Calculated properties

| compound | symmetry | system | method | remark | result |
|---|---|---|---|---|---|
| β-Ga2O3 | - | iron atom occupying a gallium lattice site paired with a zinc atom occupying a gallium lattice site, charge +1, spin 3/2, on the Ga site with 4 O at a mean 1.84 Å and the Ga site with 6 O at a mean 2.00 Å, about C1 symmetry, nucleus: Ga with 6 O at 1.91 to 2.11 Å, 3.09 Å from the atom with the most spin | PBEsol on HSE06 geometries | the ground state is unsure; the isotropic part lacks core polarization | ⁶⁹Ga isotropic hyperfine coupling 7.62 MHz; axial hyperfine coupling constant b of ⁶⁹Ga (with A∥ = a + 2b) 1.10 MHz |
| Ru(cymene)(chd) adsorbed on Ru(10-15) precovered with 5.9 NH per nm² | - | 1.69 nm² cell, chd: 1,3-cyclohexadiene, cymene: p-cymene | rev-vdW-DF2 | this method missed its lab check on clean surfaces; the layer rearranges into a higher form than its reference, and a lower one may exist; an adsorbate's ring lies on the surface, and has nearly left its metal; an adsorbed state may be short-lived; the search may have missed a lower arrangement of the layer | adsorption energy ΔE_ads (exothermic negative) -2.36 eV; E_ads − E_ads(clean surface), positive if weaker 3.31 eV |
| an extra Ir atom in amorphous MgAl2O4 | - | charge +1, mean over cells' lowest sites | r²SCAN | this method missed its lab check; a learned potential made the glass | nearest-neighbor distance of Ir 2.04 Å |
| amorphous In-Zn mixed oxide with a molar In-to-Zn ratio of 1:2 | - | O atom (bonded to 4 Zn; 3.46 Å from the defect) at interstitial H (charge -1; as a hydroxyl; nearest metals Zn at 2.5 Å, Zn at 2.6 Å, Zn at 2.6 Å, In at 2.7 Å and In at 2.7 Å) | r²SCAN | such values missed their lab check; a learned potential made the glass; it may ionize in a larger cell; metals trap two of the electrons, and in HSE06 such forms are almost never as stable as charge +1; includes a lasting rearrangement of the glass | C_Q(¹⁷O) 3.21 MHz; asymmetry parameter of the nuclear quadrupole interaction 0.76 |
| Ge(100)-(2×1) saturated with coadsorbed OH and H (one of each per dimer, OH in a same-side arrangement along the row) | - | etch step (*Ge)2(*GeH)Ge(OH) + HCl(g) → (*Ge)(*GeH)GeCl(OH) + *GeH (HCl breaking the Ge-Ge back bond), at the Ge that loses its 2.45 Å bond, starting from O at 1.80 Å and Ge at 2.44, 2.45, 2.52 Å, 1.28 nm² surface cell | r2SCAN+rVV10 | this method missed its lab check on barriers; a higher saddle may lie on the way; a lower path may exist; a proton is already shared or passed in the adsorbed state; the saddle covers only a later part of the step | barrier height ΔE‡ above the adsorbed pre-reaction complex 2.18 eV |
| hydroxylated α-cristobalite SiO2(101) (single silanols, 4.9 OH/nm²) | - | band of the O-H stretch of OH bonded to Hf (the higher in wavenumber of 2 such; one mode per cell) at the reacting site after the step Hf-O-H* + SiMe3(NMe2) → Hf-O-SiMe3* + HNMe2 (earlier: HfCl4 binds at O-H and loses Cl as HCl, then H2O replaces the grafted group's Cl with OH, releasing HCl (three times)), simulation cell of 1.6 nm² | PBEsol | not checked against measurements; another conformer than in r2SCAN+rVV10; a dipole slope is far from the other methods'; the product may have lower forms; rough, from few k-points | infrared band strength per cell, summed over the two in-plane axes 140 km/mol |
| zircon (ZrSiO4) | - | interstitial hydrogen, charge 0, spin 1/2, about C1 symmetry, nucleus: O with 1 Si at 1.61 Å and 2 Zr at 2.21 to 2.22 Å, 2.22 Å from the atom with the most spin | r2SCAN on HSE06 geometries | this charge is never the stable one; in a test radical the isotropic part was over 25% off the all-electron value | isotropic hyperfine interaction with the oxygen-17 nucleus 2.30 MHz; anisotropic part b of the ¹⁷O hyperfine interaction (A∥ = a_iso + 2b) -1.00 MHz |
| beta-Si3N4 | - | technetium atom occupying a silicon lattice site, charge +1, spin 1, about Cs symmetry, nucleus: Si with 4 N at 1.72 to 1.75 Å, 3.09 Å from the atom with the most spin, mean of 2 alike | r2SCAN on HSE06 geometries | the isotropic part lacks core polarization | isotropic HFCC of ²⁹Si -9.40 MHz; silicon-29 dipolar hyperfine coupling constant (A∥ − A_iso)/2 -0.86 MHz |
| amorphous InGaZnO_x (In/Ga/Zn molar ratio 1/4/1) | - | O atom (bonded to 3 Ga at 1.83 to 1.94 Å), quenched sample no. 3, free of defects | HSE06 on r2SCAN geometries | such values missed their lab check; a learned potential made the glass | C_Q(¹⁷O) 4.67 MHz |
| amorphous Ga-Zn mixed oxide with a molar Ga-to-Zn ratio of 5:1 | - | O atom (bonded to 2 Ga and 1 Zn; 3.24 Å from the defect) at an O vacancy (charge 0; the missing O was bonded to 2 Ga and 1 Zn; nearest metals Ga at 1.3 Å, Zn at 1.8 Å, Ga at 2.4 Å, Ga at 2.9 Å and Zn at 3.5 Å) | LAK on r2SCAN geometries | such values missed their lab check; a learned potential made the glass | C_Q(¹⁷O) 5.54 MHz |
| θ-TaN(0001), with a full layer of NH in the places of the next N | - | surface N atom (bonded to H and 3 Ta, and to Ta of the adsorbate; 0.1 Å above the adsorbate-free surface's top heavy atom; one of 2 alike) beside the adsorbed product of the step N-TaCl4* + H → N-TaCl3* + HCl (earlier: TaCl5 binds at N-H and loses Cl as HCl), surface coverage 1.12 nm⁻² | RPBE ΔSCF on r2SCAN+rVV10 geometries | its lab check passed, but had no case like this; an idealized termination; the program warned about the relaxation's electronic state; the slab is probably too thin, so it may be 0.4 eV off; the product may have lower forms | N 1s binding energy (referenced to the Fermi level, calibrated to one measured line) 397.52 eV; ΔE_B(N 1s) relative to the substrate line -0.50 eV |
| amorphous In-Ga mixed oxide with a molar In-to-Ga ratio of 1:2 | - | In atom (bonded to 5 O; 3.97 Å from the defect) at an O vacancy (charge 0; the missing O was bonded to 1 In and 2 Ga; nearest metals Ga at 1.5 Å, In at 1.5 Å, Ga at 2.5 Å, Ga at 3.3 Å and In at 3.4 Å) | r²SCAN | not checked against measurements; a learned potential made the glass; with the core hole its sign may differ | In 1s BE shift (initial state only) vs. mean In BE of the defect-free film -0.15 eV; initial-state chemical shift of the In 1s XPS binding energy from the same atom's defect-free value -0.02 eV |
| zinc-blende BN | - | native nitrogen interstitial, Q = +1 e, point symmetry -42m (D_2d) | RPBE at r2SCAN's lattice | - | nitrogen–nitrogen bond distance in the defect centre 1.248 Å |
| Bi atom dissolved interstitially in amorphous Ni55W45 | - | largest interstitial voids as initial sites, relaxed, arithmetic mean over sites | r²SCAN | a learned potential made the glass | net atomic charge of Bi from Bader analysis, saddle point of the easiest hop 0.07 e; volume assigned to bismuth by Bader partitioning at the transition state of the lowest-activation-energy hop 18.8 Å^3; magnetic moment of Bi at the saddle point of the lowest-barrier hop 0 μ_B; NN distance of Bi (saddle point, lowest-barrier hop) 2.43 Å |
| GeS2 glass | - | reaction S-S + CH3OH → S-OCH3 + H-S of one molecule with one S-S bond, at one 2.06 Å bond picked for a low transition state, with the attacked S bonded to 1 S and 1 Ge, and the leaving S to 1 S and 1 Ge at an angle of 100° to the bond, at the transition state | r2SCAN+rVV10 | a learned potential made the glass; other bonds change too; the highest of 2 saddles; a higher saddle may lie on the way | ν_imag (rest of the glass frozen) 653 cm⁻¹; S–S distance between the attacked center and the leaving atom 2.09 Å; S···O separation of the attacked centre and the guest molecule's O 2.78 Å; distance between the attacking molecule's oxygen and the transferring hydrogen 1.49 Å; distance of the transferred hydrogen atom from the leaving sulfur atom 1.49 Å |
| monoclinic ZrO2 | P2_1/c | chlorine atom occupying an oxygen lattice site, O site in a shell of 3 Zr, mean radius 2.09 Å, charge states 0 and -1 with net moments of 1 μB and 0 μB respectively | DD-r2SCAN | - | (0/-1) CTL above the VBM 5.62 eV; (0/-1) CTL below the CBM 0.39 eV |